Q: What does HSE06 give for PdGeTe₃ [C2/m, #12]?
A: The calculated smallest direct band-gap energy E_g,dir is 0.68 eV, the calculated E_g (with SOC) is 0.53 eV and the calculated lowest direct bandgap including spin-orbit interaction is 0.73 eV.